DFT results

With r²SCAN+rVV10 on rescaled rev-vdW-DF2 geometries, we obtain for inward diffusion of F at the Co/Si-terminated CoSi(100) surface (1.3 F atoms/nm², from its most stable site up to 2.15 Å deep to that 2.15 to 4.3 Å deep) (remark: not checked against measurements; the slab may have a lower magnetic state; the saddle leads to a state with a displaced host atom; not the effective barrier, as the route passes a lower minimum that would trap the atom) a saddle-point energy relative to the initial site, ZPE not included of 0.84 eV.
Calculations on inward diffusion of S at the Al/Ru-terminated RuAl(110) surface (1.3 S atoms/nm², from its most stable site up to 2.15 Å deep to that 2.15 to 4.3 Å deep) with RPBE on rescaled rev-vdW-DF2 geometries (remark: not checked against measurements; metastable, as a structure with a displaced host atom lies over 1 eV lower; the saddle leads to a state with a displaced host atom; not the effective barrier, as the route passes a lower minimum that would trap the atom) yield a saddle-point energy relative to the initial site, ZPE not included of 0.08 eV.
Calculations on inward diffusion of O at the Pd(100) surface (1.6 O atoms/nm², from its most stable site up to 2.15 Å deep to that 2.15 to 4.3 Å deep) with r²SCAN+rVV10 on rescaled rev-vdW-DF2 geometries (remark: not checked against measurements; not the effective barrier, as the route passes a lower minimum that would trap the atom) yield a saddle-point energy relative to the initial site, ZPE not included of 1.38 eV.
Calculations on outward migration of oxygen at Ru(10-10) (most weakly bound atom of a 10.1 atoms/nm² O adlayer (7 per cell), the rest remaining adsorbed, from its most stable site at a depth of 2.15–4.3 Å to its most stable subsurface site within 2.15 Å of the surface) with RPBE on rescaled rev-vdW-DF2 geometries (remark: not checked against measurements; metastable, as a structure with another adatom moved lies lower; the saddle leads to a state with another adatom moved; not the effective barrier, as the route passes a lower minimum that would trap the atom) yield a saddle-point energy relative to the initial site, ZPE not included of 1.41 eV.
Calculations on H migration at Pt(111) (toward the bulk) (H areal density 2.1 nm⁻², from the energetically preferred site in the top 2.15 Å to that 2.15–4.3 Å below the surface) with BEEF-vdW on rescaled rev-vdW-DF2 geometries (remark: not checked against measurements; not the effective barrier, as the route passes a lower minimum that would trap the atom) yield a saddle-point energy relative to the initial site, ZPE not included of 0.30 eV.
Calculations on outward diffusion of F at the Al-terminated γ-TiAl(110) surface (indices of the four-atom cell, the most weakly bound atom of an adsorbed layer of 10.2 F atoms/nm² (7 per cell), with the others left on the surface, from its most stable site up to 2.15 Å deep to that on the surface) with BEEF-vdW on rescaled rev-vdW-DF2 geometries (remark: not checked against measurements; metastable, as a structure with another adatom moved lies lower; a lower route may have been missed; not the effective barrier, as the route passes a lower minimum that would trap the atom) yield a saddle-point energy relative to the initial site, ZPE not included of 0.04 eV.
With r²SCAN+rVV10 on rescaled rev-vdW-DF2 geometries, we obtain for diffusion of O toward the bulk at the Al/Ir-terminated IrAl(110) surface (5.9 at./nm² of adsorbed O (3 per simulation cell), weakest-bound atom migrating from the shallower (≤ 2.15 Å) to the deeper (2.15–4.3 Å) subsurface region, most stable site in each, others as surface spectators) (remark: not checked against measurements; metastable, as a structure with another adatom moved lies lower; the saddle leads to a state with another adatom moved; not the effective barrier, as the route passes a lower minimum that would trap the atom) a saddle-point energy relative to the initial site, ZPE not included of 1.88 eV.
With rev-vdW-DF2, we obtain for inward diffusion of O at the Si-terminated TaSi2(10-12) surface (the most weakly bound atom of an adsorbed layer of 4.9 O atoms/nm² (5 per cell), with the others left on the surface, from its most stable site up to 2.15 Å deep to that 2.15 to 4.3 Å deep) (remark: not checked against measurements; not the effective barrier, as the route passes a lower minimum that would trap the atom) a saddle-point energy relative to the initial site, ZPE not included of 2.22 eV.